Calculated properties

Calculations on an O atom (bonded to 3 Al at 1.81 to 1.88 Å; 5.4 Å from the defect's centre; 3.2 Å into the amorphous Al2O3 from the interface at the Ga face (0001) of GaN) at an O vacancy (charge 0; 1.1 Å into the amorphous Al2O3 from the interface at the Ga face (0001) of GaN) in a stack of Al$_{2}$O$_{3}$/GaN(0001) interface with HSE (remark: one small model of the interface; the glass has partly ordered) yield an IAO atomic charge of oxygen in the electronic ground state of -0.89 e.

With CCSD(T)//ωB97X-D3(BJ), we obtain for the gas-phase ion-pair formation e⁻ + MoCpBr2 → MoCpBr⁺ + Br⁻ + e⁻ (remark: not checked against measurements) a thermochemical onset at 0 K of 6.63 eV.

Calculations on the Al$_\text{Si}$–Ga$_\text{Si}$ center in diamond cubic elemental silicon (Fd$\bar{3}$m, no. 227) (net spin 1 μB at charge -1 and 0 μB at charge -2) with HSE (remark: the pair isn't bound at some charges; such energies were too low in their lab check) yield an E$_{abs}$ for electron photoemission to the conduction band from q = -2 (vertical) of 0.38 eV and a vertical luminescence energy for valence-band hole capture, initial defect charge -2 of 0.76 eV.

Calculations on the reaction Al(C2H5)Cl2* → AlCl2* + C2H5* on Al/Cu-terminated η2-CuAl(001) (axes b < c < a) with rev-vdW-DF2 (remark: this method missed its lab check) yield an intrinsic activation energy of the surface step, from the adsorbed reactant of 0.62 eV and a transition-state energy referenced to the vapour-phase reactant of -1.52 eV.